Simulation summary

At the r2SCAN+rVV10 level, the reaction OH* + BuPO3H2 → O2P(OH)Bu* + H2O (BuPO3H2 = butylphosphonic acid) on amorphous TiO$_{2}$ with 4.1 OH/nm² (1.46 nm² supercell) (remark: one patch of a glass that a learned potential made; other bonds change too; the path is probably at a poor site) shows a product-state length of the newly formed Ti–O bond of 2.01 Å.